Calculations on Y4SbAs2P (P2/m) with hybrid DFT (HSE06) yield a calculated band gap of 0.0 eV.
With hybrid DFT (HSE06), we obtain for CaEuBi (I4/mmm) a calculated band gap of 0.4 eV.